Simulation summary

| crystal | space group | case | method | remark | result |
|---|---|---|---|---|---|
| Ca1 In2(11-20) surface | P63/mmc, No. 194 | film 4.9 angstroms in thickness | r²SCAN | - | mean distance to the nearest neighbour 3.032 Å; distance between the film's outermost nuclei 2.530 Å; shortest distance between two atoms 2.915 Å |
| Bi1 K1 Mg2 Rb1 Sb1 | Imm2, No. 44 | - | GGA-PBEsol | - | calculated band gap 0.79 eV |
| Ca1 La4 Y1 | P4/mmm, No. 123 | - | HSEsol | - | calculated band gap 0.00 eV |
| Ca2 Sr1 Zn2 | C2/m, No. 12 | - | r²SCAN | - | density of states within about 0.4 eV of the Fermi level 0.804 states/eV per atom |
| N2 Ti1 W1(11-20) surface | P3m1, No. 156 | film 6.1 angstroms in thickness | HSE | doubtful: it includes the strain energy of another functional's geometry | surface energy 1.23 J/m² |
| Ta5 Ti2(100) surface | I4/mmm, No. 139 | film 8.2 angstroms in thickness | HSE | - | density of states within about 0.2 eV of the Fermi level 0.826 states/eV per atom |
| Sb1 Sr4 Te3 | Pm-3m, No. 221 | Sn-for-Sb substitution, 1/4 substitution | HSE | - | substitution energy 1.11 eV |
| Bi1 Ca1 I1 O2 | Cmcm, No. 63 | - | GGA-PBEsol | - | bulk modulus 45 GPa |
| Cs1 F1 I1(110) surface | I4/mmm, No. 139 | film 12.3 angstroms in thickness | HSE | - | calculated band gap 3.26 eV |
| Hf3 N4 Sr1 | P63/mmc, No. 194 | As-for-N substitution (6-fold site), 1/24 substitution | r²SCAN+rVV10 | doubtful: it includes the strain energy of another functional's geometry | substitution energy 4.36 eV |
| Na3NbSe4 | I-43m | (001) surface, 14.7 Å film | GGA-PBEsol | - | electron affinity 4.37 eV |
| Au1 Cr1 Pd3(001) surface | C2/c, No. 15 | film 9.0 angstroms in thickness | r²SCAN | not the ground state | net magnetic moment 0.79 μB per atom |